First-principles data

* initial intermediate of water attack, assisted by NH3, on the Si-Ge bond in SiH2(OH)-GeH3, a cluster model for SiGe, in aqueous solution, 3 further explicit waters, etchant at 1 mol/L, associative path; at this point: adduct: B3LYP-D4/C-PCM Si-Ge distance (bond to the leaving group) 2.416 Å
* intermediate in the aqueous oxidation of the Si-Ge bond of Si(GeH3)(OH)2-GeH3 (a cluster model of SiGe) by H2O2, 1 further explicit water, etchant at 1 mol/L, multistep oxidation; at this point: adduct: B3LYP-D4/C-PCM Si-Ge distance (bond to the leaving group) 2.475 Å
* the transition state in the aqueous cleavage of the Si-Ge bond of Si(GeH3)3-GeH3 (a cluster model of SiGe) by acid hydrolysis with H3O⁺, 3 further explicit waters, etchant at 1 mol/L, direct path with no adduct; at this point: Si-O forms, Si-Ge breaks and 2 H transfers: B3LYP-D4/C-PCM Si-Ge distance (bond to the leaving group) 3.395 Å, magnitude of the imaginary frequency 102 cm-1, Si-O distance (forming bond) 1.831 Å, angle between the forming bond and the bond to the leaving group 173 degrees
* second transition state in the aqueous oxidation of the Si-Ge bond of SiH(OH)2-GeH3 (a cluster model of SiGe) by H2O2 with NH3, 3 further explicit waters, etchant at 1 mol/L, its parts already together, multistep oxidation; at this point: Ge-O forms, Si-Ge breaks, O-O breaks and 2 H transfers: B3LYP-D4/C-PCM Si-Ge distance (bond to the leaving group) 2.516 Å, magnitude of the imaginary frequency 465 cm-1